Computed values

RPBE//rev-vdW-DF2 predicts that the reaction Ir(CH2CHCHCH2)(Cp)* + O* → Ir(CH2CHCCH2)(Cp)* + OH* on Ir(211) (remark: the barrier may be far too high, as the path may not begin at the reactant's lowest pose) has an activation barrier from the separately adsorbed reactants of 1.93 eV. r2SCAN on PBEsol geometries gives anti-site disordering in molybdenum disilicide in I4/mmm, #139 (degree of long-range order η = 0.76, 1 for perfect order, 0 for a random alloy) (remark: run without spin, though such a defect may be magnetic) a rough share of the projected density of states at the Fermi level (on Mo) of 81 % and a rough share of the projected density of states at the Fermi level (on Si) of 19 %.